r2SCAN meta-GGA run on vacancy-ordered double perovskite Cs2SnI6 finished: mass per unit volume = 4.59 g/cc, energy relative to the most stable decomposition products = -29 meV/atom, E_coh = 2.42 eV atom⁻¹
r2SCAN with independent particles and HSE06's gap run on rhombohedral Cd2TiNbO6 (R-3, no. 148), gap: HSE06, wavelength: 589, thickness: 500 finished: polarization anisotropy of the absorption onset = 0.00 eV, linear absorption coefficient at a wavelength of 589 nm = 0.00 per μm, theoretical maximum solar cell efficiency for a film 500 nm thick = 6.2 %, independent-particle electronic dielectric constant = 4.80, constringence = 9.2
r2SCAN meta-GGA run on orthorhombic ordered In0.5Al0.5N (Pna2_1, no. 33) finished: formation energy from the elements = -0.9 eV atom⁻¹
perturbation theory (r2SCAN) run on triclinic Mg4HgCd2ZnSb16 (P1, no. 1) finished: ε_inf specified in the AMSET settings = 11.8
r2SCAN, for the best-conducting or the mean polarisation run on trigonal BSb3N (P321, no. 150), wavelength: 633, thickness: 10 (remark: above a zero of ε1 at 5.17 eV that is too damped to count) finished: lowest plasmon energy for the most conductive or the average polarisation = 12.03 eV
HSE06 hybrid DFT run on orthorhombic LaSc2AlTe6 (Cmc2_1, no. 36) finished: net magnetic moment μ = 0.0 Bohr magnetons per atom
r2SCAN meta-GGA run on Mo2Si (I4/mcm) finished: formation energy from the elements = -0.3 eV atom⁻¹
r2SCAN meta-GGA run on WMoO6 (P21/c), no spin finished: computed smallest direct gap = 1.99 eV
r2SCAN+rVV10 run on orthorhombic BaMn2OTe2 (Pmmn, no. 59) finished: spin-phonon shift Δωs-ph at q = 0 = 28 cm⁻¹, wavenumber of the softest optical mode at Γ across the two spin configurations = 47 cm⁻¹
anisotropic Eliashberg theory in r2SCAN run on orthorhombic ScMoBC (Cmcm, no. 63) finished: r2SCAN superconducting critical temperature from the anisotropic Eliashberg equations = 0.0 K
r2SCAN meta-GGA run on monoclinic PbLaCoRuO6 (Pc, no. 7) finished: average volume per atom = 12 Å³/atom
r2SCAN meta-GGA run on NiGe (P6/mmm), (20-21) surface, no spin finished: work function = 4.9 eV
r2SCAN meta-GGA run on rhombohedral ReI3 (R-3m, no. 166) finished: mass per unit volume = 5.88 g/cc, energy relative to the most stable decomposition products = 13 meV/atom, E_coh = 2.88 eV atom⁻¹ [measured: ReI3 (phase not stated): density = 6.37 g/cm³]
strained cells' levels (r2SCAN, without spin-orbit coupling) run on cubic LuAuSi (F-43m, no. 216), temperature: 300, bands: hse06, carriers: holes, doping: 19 finished: hole deformation potential Ξh = 2.6 eV
AMSET, without screening, in r2SCAN with spin-orbit coupling run on cubic Y3Au3Sb4 (I-43d, no. 220), temperature: 600, carriers: holes, doping: 19 finished: AMSET-calculated hole mobility μh at 600 K = 22 cm² V⁻¹ s⁻¹, AMSET thermopower at 600 K for 10¹⁹ cm⁻³ hole doping = 533 μV/K, peak thermoelectric power factor (PF) for holes calculated with AMSET at 600 K = 56.8 μW/(cm K²)
r2SCAN meta-GGA run on rhombohedral ordered Mg0.5Cd0.5S (R3m, no. 160), (11-20)-oriented surface finished: VBM depth below vacuum = 6.4 eV
r2SCAN meta-GGA run on Cr3BeN (Cmcm) finished: mass per unit volume = 5.83 g/cc, energy relative to the most stable decomposition products = 292 meV/atom, E_coh = 4.04 eV atom⁻¹, density of states at the Fermi energy = 0.48 per eV per atom
r2SCAN meta-GGA run on hexagonal MgIrB (P6_222, no. 180) finished: second-largest principal plasma energy ħω_p as a fraction of the largest = 1, solar absorption efficiency of a flat surface = 53 %, visible light transmittance of a film 10 nm thick = 25 %, negative of the ratio of the real to the imaginary part of the permittivity at 633 nm = 0.00, spectral reflectance at 633 nm = 46 %, reflectance contrast between polarisations at 633 nm = 14 points
r2SCAN meta-GGA run on tetragonal HoPd2B2C (I4/mmm, no. 139) finished: formation energy from the elements = -0.5 eV atom⁻¹
isotropic Eliashberg theory in r2SCAN run on YZr2N3 (P-3m1), spin-orbit: if heavy finished: superconducting critical temperature Tc from the isotropic Eliashberg equations = 6.2 K
r2SCAN+rVV10 run on orthorhombic Pt3Ge2Te (Pnma, no. 62), (031)-oriented surface finished: work function = 4.8 eV
HSE06 hybrid DFT run on PbSe3 (P-421m) finished: computed smallest direct gap = 1.12 eV
r2SCAN meta-GGA run on tetragonal BeSiB2N4 (I-42m, no. 121) finished: formation energy from the elements = -1.2 eV atom⁻¹
Boltzmann equation in r2SCAN, with Y's mass set to 200 run on rhombohedral YSi8O (R-3m, no. 166), temperature: 300, mass of: Y, mass: 200.0 finished: average lattice thermal conductivity at 300 K (BTE, r2SCAN) with the atomic mass of one element changed = 27.99 W/m·K, largest principal value of the r2SCAN BTE lattice thermal conductivity tensor at 300 K with the mass of one element artificially altered = 37.93 W/m·K, smallest principal component of the lattice thermal conductivity tensor at 300 K from the Boltzmann transport equation with r²SCAN and a modified mass for one element = 8.10 W/m·K, lattice thermal conductivity anisotropy κ_max/κ_min at 300 K with one element's mass changed (BTE, r2SCAN) = 4.68, isotopically pure average lattice thermal conductivity at 300 K (r2SCAN, BTE, one element's mass changed) = 29.27 W/m·K, average phonon linewidth-to-frequency ratio at 300 K from the r2SCAN Boltzmann transport equation with the mass of one element modified = 0.55 %